[r²SCAN+rVV10] Cs2NaSmBr6 in Fm-3m, no. 225: valence-band separation E_v1 − E_v2 = 0.00 eV
[DFT-r2SCAN] TlZnGaO4 in R3m, no. 160: valence-band separation E_v1 − E_v2 = 0.00 eV
[DFT-r2SCAN] Hf3GeO8 in I-42m, no. 121: valence-band separation E_v1 − E_v2 = 0.00 eV
[r²SCAN+rVV10] LiSr2PaS5 in Cmc21, no. 36: valence-band separation E_v1 − E_v2 = 0.00 eV
[DFT-r2SCAN] copper cadmium germanium selenide in Pmn21, no. 31: valence-band separation E_v1 − E_v2 = 0.01 eV
[r²SCAN+rVV10] K3TaSe2S2 in Fmm2, no. 42: valence-band separation E_v1 − E_v2 = 0.04 eV